Simulation summary

orthorhombic Br3 Mo1 (Pmmn) by r2SCAN+rVV10 -> maximum spin magnetic moment on a single atom 2.043 μB
InNiO3 (Pnma), (001) surface, 7.6 Å film by hybrid DFT (HSE06) -> maximum spin magnetic moment on a single atom 1.028 μB